First-principles data

At the PBEsol ΔSCF on r2SCAN+rVV10 geometries level, a surface Hf atom (bonded to 4 O, and to O of the adsorbate; 0.8 Å below the adsorbate-free surface's top heavy atom) beside reacted MeOH (split into CH3O (on Hf) and H (on O)) on clean m-HfO₂(001) (coverage 0.95 × 10¹⁴ cm⁻²) (remark: its lab check passed, but had no case like this; the surface is metastable, as it has a lower form; other products may be lower; less sure for a transition metal in a compound) shows a XPS chemical shift of Hf 4f7/2 from the substrate component of -0.30 eV.